Computed values

Q: What does rev-vdW-DF2 give for MoWSTe₂Se (space group Pm)?
A: The mixing energy relative to WMoSSe₃ and WMoSTe₃ in the Pm structure is 1.889 meV/atom.